GaVC2 (P3m1), +4.5% uniaxial strain along [0001] / r²SCAN (remark: doubtful: it relaxed to a cell whose proportions differ from the given one's by over 8%) / DOS within ~0.2 eV of E_F: 0.235 states/eV per atom / energy relative to the unstrained structure: 7.935 meV per atom / uniaxial stress σ (positive in tension): 4.581 GPa
Ba2Ru2N3F3 (Fmm2) / DFT-LDA / DOS within ~0.2 eV of E_F: 0.188 states/eV per atom
W4VN5 (I4/m) / GGA-PBEsol / DOS within ~0.2 eV of E_F: 0.542 states/eV per atom / spin polarization P close to the Fermi level: 55.05 % / maximum site-projected spin moment: 1.744 μB
HfMoZr2Te8, sheet / r²SCAN (remark: doubtful) / DOS within ~0.2 eV of E_F: 0.284 states/eV per atom
TaWS3Se (P3m1) / rev-vdW-DF2 / DOS within ~0.2 eV of E_F: 0.414 states/eV per atom
CoNiC2 (P4/mmm), on the lattice of CoNiB2 / r²SCAN / DOS within ~0.2 eV of E_F: 0.461 states/eV per atom / Fermi velocity averaged over the Fermi surface: 5.666 10⁵ m/s / spin polarization P close to the Fermi level: -3.62 % / maximum site-projected spin moment: 0.862 μB
B2 HfPt (Pm-3m) / GGA-PBEsol / DOS within ~0.2 eV of E_F: 0.788 states/eV per atom / Fermi velocity averaged over the Fermi surface: 6.240 10⁵ m/s / C11: 221.6 GPa / C44: 50.70 GPa
ordered Hf0.5Ti0.5Se2 (P-3m1) / PBE+D3(BJ) / DOS within ~0.2 eV of E_F: 0.200 states/eV per atom
NiAs-type molybdenum mononitride (P6_3/mmc), +2% uniaxial strain along [1-100], other dimensions held / GGA-PBE (remark: doubtful: the k-mesh, or the interpolation on it, may be too coarse) / DOS within ~0.2 eV of E_F: 0.489 states/eV per atom / Fermi velocity averaged over the Fermi surface: 6.646 10⁵ m/s
RuRhAl2 (P4/mmm) / GGA-PBEsol / DOS within ~0.2 eV of E_F: 0.409 states/eV per atom / Fermi velocity averaged over the Fermi surface: 5.679 10⁵ m/s
Nb2SnMoS8, sheet / DFT-LDA / DOS within ~0.2 eV of E_F: 0.411 states/eV per atom
Na2NF (P-6m2), at 5 GPa / r²SCAN / DOS within ~0.2 eV of E_F: 0.255 states/eV per atom
TaFeB (P-62m) / GGA-PBEsol / DOS within ~0.2 eV of E_F: 0.611 states/eV per atom
InGa4N3Sb2 (Cm) / GGA-PBE / DOS within ~0.2 eV of E_F: 0.129 states/eV per atom
Fe2RuPd2Ni3 (Pmm2), +1.5% biaxial strain in the (010) plane / GGA-PBE / DOS within ~0.2 eV of E_F: 1.079 states/eV per atom / spin polarization P close to the Fermi level: -16.30 % / maximum site-projected spin moment: 3.074 μB / energy relative to the unstrained structure: 4.046 meV per atom / half-trace of the in-plane stress tensor (compression negative): 3.489 GPa
L21 AuAgZn2 / LAK / DOS within ~0.2 eV of E_F: 0.231 states/eV per atom / Fermi velocity averaged over the Fermi surface: 14.71 10⁵ m/s
gold (Im-3m) / GGA-PBE / DOS within ~0.2 eV of E_F: 0.292 states/eV per atom / Fermi velocity averaged over the Fermi surface: 13.74 10⁵ m/s / C11: 130.6 GPa / C12: 139.8 GPa / C44: 53.98 GPa
ordered Ga0.5In0.5N (R-3m), on the lattice of ScInN2 / GGA-PBE (remark: doubtful) / DOS within ~0.2 eV of E_F: 0.042 states/eV per atom
HfTlAlAs2 (P-4m2) / GGA-PBE / DOS within ~0.2 eV of E_F: 0.716 states/eV per atom
Sr2CuO2I2 (I4/mmm) / DFT-LDA (remark: doubtful) / DOS within ~0.2 eV of E_F: 0.145 states/eV per atom
A15 V3Co, +1.6% biaxial strain in the (001) plane / GGA-PBEsol (remark: doubtful) / DOS within ~0.2 eV of E_F: 0.789 states/eV per atom / energy relative to the unstrained structure: 9.106 meV per atom
MoW (P3m1) / GGA-PBEsol / DOS within ~0.2 eV of E_F: 0.783 states/eV per atom
ZrCuPb2 (P4/nmm) / GGA-PBE / DOS within ~0.2 eV of E_F: 0.544 states/eV per atom / polycrystalline shear modulus in the Voigt-Reuss-Hill approximation: 25.98 GPa / isotropic Young's modulus in the Voigt–Reuss–Hill (VRH) scheme: 70.03 GPa / C11: 115.1 GPa / C12: 60.01 GPa / C13: 56.60 GPa
Ge2Au2Te5 (P-3m1), on the lattice of Ge2Ga2Te5 / r²SCAN (remark: doubtful) / DOS within ~0.2 eV of E_F: 0.479 states/eV per atom